r²SCAN+rVV10 shifted to the HSE06 gap gives orthorhombic Rb$_2$TeS$_2$ (space group No. 36) a refractive index for 589 nm light polarised parallel to the a-axis of 3.03, a refractive index along the b axis at 589 nm of 2.03 and a real part of the refractive index for E ∥ c at 589 nm of 2.82.
DFT-r2SCAN gives monoclinic Y$_2$Ti$_4$Al$_3$N$_3$ (space group No. 15) an average net Bader charge per Y atom of 1.63 e, an average net Bader charge per Ti atom of 1.38 e, an average net Bader charge per Al atom of -1.01 e and an average net Bader charge per N atom of -1.92 e.
DFT-r2SCAN gives orthorhombic ZrTaFe (space group No. 38) a nearest-neighbour Fe–Fe distance of 2.50 Å, a minimum tantalum–iron bond distance d$_{min}$ of 2.57 Å, a minimum zirconium–iron bond distance d$_{min}$ of 2.99 Å and a minimum zirconium–tantalum bond distance d$_{min}$ of 3.00 Å.
r²SCAN+rVV10 gives tetragonal Fr$_4$TlSbCl$_{12}$ (space group No. 123) a convex hull distance ΔE$_{hull}$ of 0.0 meV atom⁻¹, a mass density of 4.78 g/cm^3 and a formation energy with SOC of -1.640 eV per atom.